DFT results

Q: What does HSE06 give for YBi2O4Br [P4/mmm]?
A: The calculated smallest valence-to-conduction band separation at the same k-point is 2.85 eV and the calculated band gap with SOC is 2.06 eV.